Task: estimate the r2SCAN+U result for rhombohedral cobalt metastannate (CoSnO₃) in R3c, rhombohedral.
Answer: average on-site IFC (Co) 178 N/m, average on-site IFC (Sn) 399 N/m and average on-site IFC (O) 208 N/m